DFT results

compound, space group, system, method, result
BaSe2Zn, "P3m1, #156", -, HSE06@PBE, computed minimum direct band gap 1.741 eV
S5TeW3, -, 2D sheet, GGA-PBEsol, electron effective mass 0.59 m_0
As2B3InN2, "P3m1, #156", -, AM05, electronic DOS in a window of about ±0.2 eV centered on the Fermi energy 0.065 states/eV per atom
Cd3Mg4O7, "Imm2, #44", +0.5% uniaxial deformation along [010], DFT-LDA, volume 13.4 Å^3/atom
CdHgTe2, Pmc21, +3.6% uniaxial strain along [100], Stillinger-Weber (force field), volume 34.3 Å^3/atom
CdSeTeZn, "R3m, #160", +1.5% uniaxial deformation along [1-100], GGA-PBEsol, wavenumber of the lowest-lying optical phonon at the Brillouin zone centre (negative if imaginary) 37.63 cm⁻¹
BiLa2O6Sc, "Fm-3m, #225", -, HSEsol, computed electronic band gap 0.82 eV
B4N3P, P-6m2, -, r2SCAN+D3(BJ), unit cell dimension a 2.714 angstrom; c 13.42 angstrom; ρ 2.255 g cm⁻³; mean nearest-neighbour distance 1.567 angstrom